Simulation summary

1. Pb$_2$Ti$_3$O$_8$ in C2/m, no. 12, gap: HSE06, wavelength: 589, thickness: 500: r²SCAN with spin-orbit coupling, by independent particles and with the shift to HSE06's gap, at 589 nm refractive index at 589 nm, if that lies below the direct gap with spin-orbit coupling 2.42, birefringence at 589 nm, if that lies below the direct gap with spin-orbit coupling 0.090